DFT results

TaNbAgCl12 in P1
functional: DFT-LDA
E$_{mix}$ (ref. Ta$_{2}$AgCl$_{12}$ and Nb$_{2}$AgCl$_{12}$, both P$\bar{1}$): 0.004 meV atom⁻¹